First-principles data

Formula; Case; Theory; Remark; Result
hydrogen-occupied oxygen vacancy (one H) in a-In-Ga-Zn-O, metal atomic ratio In:Ga:Zn = 1:1:2; mean over 3 sites in a 2 Ga + 1 Zn environment; HSE06; "a learned potential made the glass; not checked against measurements"; energy of reaction per H for incorporation of H from H2 gas into the vacancy, q = +2 before and +1 after filling, EF at CBM (negative = exothermic) -0.38 eV
one H trapped in an O vacancy in amorphous InGaZnO4; mean over 4 sites in a 3 In + 1 Zn environment; HSE06; "a learned potential made the glass; not checked against measurements"; "energy of reaction per H for incorporation of H from H2 gas into the vacancy, q = 0 before and +1 after filling, EF at CBM (negative = exothermic) 0.06 eV; energy of reaction per H for incorporation of H from H2 gas into the vacancy, q = +2 before and +1 after filling, EF at CBM (negative = exothermic) -0.88 eV"